Crystal & Case & Functional & Remark & Result \\
\hline
Al(dmap)Cl adsorbed on Al/Cu-terminated θ-CuAl2(101) & dmap: 1-dimethylamino-2-propoxide & rev-vdW-DF2 & - & Al-N bond length within the adsorbate 2.07 Å; longest C-N bond length within the adsorbate 1.50 Å; Al-Cl bond length within the adsorbate 2.17 Å \\
AlH3(N(CH3)3) adsorbed on Al/Sc-terminated Al3Sc(111) precovered with 7.7 Br per nm² & 1.16 nm² cell & rev-vdW-DF2 & an adsorbed state may be short-lived; only a state on top of the layer, and a chemisorbed one may have been missed; it may split as it lands & Al-N bond length within the adsorbate 2.06 Å; C-N bond length within the adsorbate 1.48 Å; Al-H bond length within the adsorbate 1.61 Å \\